First-principles data

Formula  Symmetry  Functional  K_0 [GPa]
La3ZnN3  P4/mmm  PET-OMat-S (machine-learned potential)  107